First-principles data

A neutral N vacancy (next to 2 Ti and 4 Zr) in ordered Zr1.5Ti0.5N (Amm2, orthorhombic) (24-atom host supercell, chemical potentials taken from the elemental phases) was studied in RPBE (remark: doubtful: it includes the strain energy of another functional's geometry), where its defect formation energy equals 4.13 eV.